Simulation summary

H diffusion in bulk Mo; rev-vdW-DF2 (remark: the same calculation in r2SCAN missed its lab check); energy barrier for interstitial H migration 0.16 eV
interphase-boundary diffusion of H along coincidence-matched Cu(111)/β-Si$_{3}$N$_{4}$(0001), 9:1 lattice match, 0° rotation, strains of -0.3% and -0.3% in Si$_{3}$N$_{4}$; DFT (PBEsol) (remark: the same calculation in r2SCAN missed its lab check; an idealized interface); diffusion barrier of interstitial H along [-101] 0.70 eV; diffusion barrier of interstitial H along [1-21] 0.70 eV
H diffusion along the Σ7 (321)[-111] symmetric tilt grain boundary in fcc Ir; RPBE (remark: the same calculation in r2SCAN missed its lab check); diffusion barrier of interstitial H along [-111] 0.21 eV; diffusion barrier of interstitial H along [1-45] 0.38 eV